DFT results

According to hybrid DFT (HSE06), a Tc_{Al} center in wurtzite aluminum nitride (charge -1, spin 5/2, about C3v symmetry, nucleus: Al with 4 N at 1.84 to 1.91 Å, 3.12 Å from the atom with the most spin, mean of 6 alike) (remark: the isotropic part lacks core polarization) has an isotropic ²⁷Al hyperfine coupling a of 3.32 MHz and an axial ²⁷Al hyperfine coupling b (A∥ = a + 2b) of 0.47 MHz. According to DD-PBE0 on HSE06 geometries, Hf_{Al}–C_{O} in corundum (alumina) (charge 0, spin 1/2, about C1 symmetry, nucleus: Al with 5 O at 1.87 to 2.06 Å and 1 C at 1.91 Å, 1.91 Å from the atom with the most spin) (remark: the isotropic part lacks core polarization) has an isotropic ²⁷Al hyperfine coupling a of -37.4 MHz and an axial ²⁷Al hyperfine coupling b (A∥ = a + 2b) of -0.47 MHz.